## Fe2Co (P-3m1), +1.2% isotropic strain within the (0001) plane
MEAM (force field) results
energy relative to the unstrained cell: 4.297 meV/atom
mean in-plane stress, positive in tension: 4.854 GPa

## CsPdO6Br (P312), +1.5% isotropic strain within the (11-20) plane
PET-OMat-S (machine-learned potential) results
energy relative to the unstrained cell: 2.256 meV/atom
mean in-plane stress, positive in tension: 1.375 GPa

## Lu6O3N2 (C2/m), +1.5% isotropic strain within the (100) plane
PET-MAD-S 1.6 (machine-learned potential) results
energy relative to the unstrained cell: 6.170 meV/atom
mean in-plane stress, positive in tension: 4.415 GPa

## ordered PtSe0.125S0.875 (P1), +1.6% [010] uniaxial strain
PBEsol results
energy relative to the unstrained cell: 1.644 meV/atom
uniaxial stress, positive in tension: 1.969 GPa

## Pb7SnSe8 (Fm-3m), +1% isotropic strain within the (001) plane
PBEsol results
energy relative to the unstrained cell: 2.445 meV/atom
mean in-plane stress, positive in tension: 1.398 GPa

## ordered Zn0.4Cd0.6Se0.1S0.1Te0.8 (P1), (001) in-plane biaxial strain of +1%, no out-of-plane cell relaxation
Stillinger-Weber (force field) results
energy relative to the unstrained cell: 2.147 meV/atom
mean in-plane stress, positive in tension: 1.129 GPa

## AlBSb2 (R3m), +2.25% isotropic strain within the (10-10) plane
MACE-MPA-0 (machine-learned potential) results
energy relative to the unstrained cell: 7.984 meV/atom
mean in-plane stress, positive in tension: 2.376 GPa

## YZnAl (P6_3/mmc), -2.4% isotropic strain within the (0001) plane
PBEsol results
energy relative to the unstrained cell: 11.82 meV/atom
mean in-plane stress, positive in tension: -4.168 GPa

## In2GaBNP3 (P1), -2% isotropic strain within the (010) plane
SevenNet-0+D3(BJ) (machine-learned potential) results
energy relative to the unstrained cell: 4.948 meV/atom
mean in-plane stress, positive in tension: -2.228 GPa

## CaPd4O8 (R-3m), -1.5% isotropic strain within the (0001) plane
MACE-MPA-0 (machine-learned potential) results
energy relative to the unstrained cell: 4.937 meV/atom
mean in-plane stress, positive in tension: -3.655 GPa

## MoAu4 (C2/m), +1% isotropic strain within the (010) plane
EAM (force field) results
energy relative to the unstrained cell: 0.786 meV/atom
mean in-plane stress, positive in tension: 0.716 GPa

## In2B3N4As (Imm2), +3% isotropic strain within the (001) plane
rev-vdW-DF2 results
energy relative to the unstrained cell: 19.95 meV/atom
mean in-plane stress, positive in tension: 8.871 GPa

## high cristobalite (SiO2), +4.5% [111] uniaxial strain
Tersoff (force field) results
energy relative to the unstrained cell: 13.55 meV/atom
uniaxial stress, positive in tension: 5.437 GPa

## CoPt6In (P4/mmm), -0.5% isotropic strain within the (001) plane
MACE-MPA-0 (machine-learned potential) results
remark: not the ground state
energy relative to the unstrained cell: 0.536 meV/atom
mean in-plane stress, positive in tension: -1.115 GPa

## CuNi2AuIn2 (Cmmm), +3% uniaxial strain along [001]
PET-OMAD-S (machine-learned potential) results
energy relative to the unstrained cell: 7.460 meV/atom
uniaxial stress, positive in tension: 4.671 GPa

## WGe2 (I4/mmm), -2.4% isotropic strain within the (110) plane
MACE-MPA-0 (machine-learned potential) results
energy relative to the unstrained cell: 27.75 meV/atom
mean in-plane stress, positive in tension: -12.88 GPa

## YbPd2Pt (P4/mmm), +1.6% isotropic strain within the (001) plane
r2SCAN results
energy relative to the unstrained cell: 4.554 meV/atom

## LaNiRhSn2 (P4/nmm), -1.5% isotropic strain within the (001) plane
PBEsol results
energy relative to the unstrained cell: 4.364 meV/atom
mean in-plane stress, positive in tension: -2.324 GPa

## In5Ga3P4As4 (Cm), +1.5% biaxial strain in the (010) plane, other dimensions held
PBEsol results
energy relative to the unstrained cell: 5.148 meV/atom
mean in-plane stress, positive in tension: 2.196 GPa

## HfZrO4 (I41/a), -0.5% biaxial strain in the (001) plane
r2SCAN results
energy relative to the unstrained cell: 1.225 meV/atom
mean in-plane stress, positive in tension: -3.092 GPa

## Mg2CdZnTe4 (Cm), -1.5% uniaxial strain along [001], other dimensions held
MACE-MPA-0 (machine-learned potential) results
energy relative to the unstrained cell: 1.347 meV/atom
uniaxial stress, positive in tension: -0.859 GPa

## antiperovskite Ca3SnO (Pm-3m), -1.5% [111] uniaxial strain
WC results
energy relative to the unstrained cell: 2.041 meV/atom
uniaxial stress, positive in tension: -2.009 GPa

## KClF6 (R-3m), +1.6% isotropic strain within the (11-20) plane
BLYP+D3 results
energy relative to the unstrained cell: 1.559 meV/atom
mean in-plane stress, positive in tension: 1.028 GPa

## Ca2Pd2Zn (Immm), +3.6% shear strain between [010] and [100]
MACE-MPA-0 (machine-learned potential) results
energy relative to the unstrained cell: 2.992 meV/atom
shear stress: 1.221 GPa

## HfTi2Se6 (C2/m), -2.4% isotropic strain within the (001) plane
MACE-MPA-0 (machine-learned potential) results
energy relative to the unstrained cell: 6.415 meV/atom
mean in-plane stress, positive in tension: -1.769 GPa

## Ru3PtAl4 (R-3m), +1.5% biaxial strain in the (0001) plane, other dimensions held
PET-OMat-S (machine-learned potential) results
energy relative to the unstrained cell: 8.545 meV/atom
mean in-plane stress, positive in tension: 6.448 GPa

## ordered AgCuAl0.5In0.5GaSe2Te2 (C2), +1% isotropic strain within the (100) plane
PBEsol results
energy relative to the unstrained cell: 1.448 meV/atom
mean in-plane stress, positive in tension: 0.931 GPa

## ordered Hf0.5Zr0.5S1.75Se0.25 (P3m1), -1% [0001] uniaxial strain
MACE-MPA-0+D3(BJ) (machine-learned potential) results
energy relative to the unstrained cell: 0.331 meV/atom
uniaxial stress, positive in tension: -0.496 GPa

## Fe2Pd3Ni3 (Pmmm), -2% biaxial strain in the (001) plane
PBEsol results
energy relative to the unstrained cell: 8.809 meV/atom
mean in-plane stress, positive in tension: -5.721 GPa

## Hf3SiC (Cmcm), -1.6% isotropic strain within the (001) plane
PET-OMAD-S (machine-learned potential) results
energy relative to the unstrained cell: 7.415 meV/atom
mean in-plane stress, positive in tension: -4.719 GPa

## VCrB2 (Amm2), +0.75% isotropic strain within the (001) plane
PET-OMAD-S (machine-learned potential) results
energy relative to the unstrained cell: 1.797 meV/atom
mean in-plane stress, positive in tension: 4.448 GPa

## Rh5Sn3 (Cmmm), -3.6% biaxial strain in the (001) plane, other dimensions held
r2SCAN results
remark: doubtful
energy relative to the unstrained cell: 63.27 meV/atom